RPBE on r2SCAN+rVV10 geometries run on ferroelectric Pca2_1 Hf0.5Zr0.5O2(001) film sandwiched between Rh(110) electrodes under short-circuit conditions, 8 cation layers, ordered cation arrangement, fcc rhodium pseudomorphic to the film, single ferroelectric domain, abrupt junctions, P relative to centrosymmetric cubic fluorite (remark: the same calculation in HSE06 missed its lab check) finished: hole barrier (interface that the polarization points toward) = 1.72 eV
PBEsol with a finer k-mesh on r2SCAN+rVV10 geometries run on a shorted capacitor of polar (Pca21) ZrO2 (001) between Rh(111) electrodes, 8 cation planes thick, fcc Rh strained to fit the film, abrupt single-domain model, polarization counted from cubic fluorite (remark: the same calculation in HSE06 missed its lab check) finished: hole barrier (interface that the polarization points toward) = 1.55 eV
RPBE on r2SCAN+rVV10 geometries run on ferroelectric Pca2_1 HfO2(001) film sandwiched between Rh(111) electrodes under short-circuit conditions, 8-cation-layer monodomain film, abrupt interfaces, face-centered cubic rhodium strained to match, cubic fluorite as the polarization reference (remark: the same calculation in HSE06 missed its lab check; the electrode is strained by up to 5.8%) finished: hole barrier (interface that the polarization points toward) = 1.66 eV